DFT results

crystal, space group, system, functional, remark, result
SnSi4C5, R3m, "Ga substituting for Si (site 2 of 4), 1 in 12", PBE+D3(BJ), doubtful, cell spin magnetic moment 0.001 μ_B; largest local spin magnetic moment μ_spin 0.000 μ_B
trigonal InGaAlP3, #156, "neutral vacant Ga site (site 1 of 2), 36-site supercell", DFT (PBE), "doubtful: the moment doesn't fit the electron count, so bands are partly filled on this k-mesh", cell spin magnetic moment 1.232 μ_B; largest local spin magnetic moment μ_spin 0.168 μ_B
R-phase BFO, -, "Ge on the Bi site, sublattice concentration 1/6", DFT (PBE), doubtful, cell spin magnetic moment 0.275 μ_B; largest local spin magnetic moment μ_spin 3.716 μ_B
SnSi5C6, P3m1, "neutral Li interstitial, 48-atom cell", mBJ, doubtful, cell spin magnetic moment 0.049 μ_B; largest local spin magnetic moment μ_spin 0.002 μ_B
rhombohedral YSc4N5, #166, "C on the N site (site 2 of 3), sublattice concentration 1/15", DFT (PBEsol), doubtful, cell spin magnetic moment 0.125 μ_B; largest local spin magnetic moment μ_spin 0.027 μ_B
HfZr2TiO8, I-4, "neutral Hf vacancy, 48-atom cell", DFT (PBE), -, cell spin magnetic moment 4.002 μ_B; largest local spin magnetic moment μ_spin 0.591 μ_B
SbSBr, Pnma, "P substituting for S, 1 in 8", PBE+D3, "doubtful: the moment doesn't fit the electron count, so bands are partly filled on this k-mesh", cell spin magnetic moment 0.845 μ_B; largest local spin magnetic moment μ_spin 0.283 μ_B
tetragonal Ba2ZrTiO6, #99, "neutral interstitial H, 30-site supercell", DFT (PBE), doubtful, cell spin magnetic moment 0.259 μ_B; largest local spin magnetic moment μ_spin 0.101 μ_B
Ge3Si3N8, Pm, "neutral Ge vacancy (site 1 of 3), 28-atom cell", DFT (PBEsol), doubtful, cell spin magnetic moment 4 μ_B
Bi2Sb2Se3Te3, -, "Br on the Te site (site 2 of 3) in a sheet, sublattice concentration 1/6", DFT (PBE), doubtful, cell spin magnetic moment 0.330 μ_B; largest local spin magnetic moment μ_spin 0.069 μ_B
orthorhombic titanium orthosilicate, #65, "N on the O site (next to 1 Si and 2 Ti), sublattice concentration 1/16", DFT-LDA, -, cell spin magnetic moment 0.926 μ_B; largest local spin magnetic moment μ_spin 0.186 μ_B
trigonal WMoSTe3, #156, "neutral vacant Te site (site 3 of 3), 24-site supercell", DFT-LDA, -, cell spin magnetic moment 0.090 μ_B; largest local spin magnetic moment μ_spin 0.028 μ_B
ilmenite sodium antimonate, -, "neutral vacant Sb site, 40-site supercell", DFT-LDA, -, cell spin magnetic moment 5 μ_B; largest local spin magnetic moment μ_spin 0.751 μ_B
rhombohedral LuAl3O6, #146, "neutral vacant Lu site, 40-site supercell", r2SCAN meta-GGA, -, cell spin magnetic moment 3.001 μ_B; largest local spin magnetic moment μ_spin 0.571 μ_B
orthorhombic ScAlN2, #31, "neutral vacant N site (next to 3 Al and 1 Sc), 32-site supercell", DFT (PBEsol), "doubtful: the moment doesn't fit the electron count, so bands are partly filled on this k-mesh", cell spin magnetic moment 0.851 μ_B; largest local spin magnetic moment μ_spin 0.154 μ_B
WMo3S8, Pmm2, "Sb substituting for S (site 4 of 4), 1 in 16", DFT (PBE), "doubtful: the moment doesn't fit the electron count, so bands are partly filled on this k-mesh", cell spin magnetic moment 0.859 μ_B; largest local spin magnetic moment μ_spin 0.233 μ_B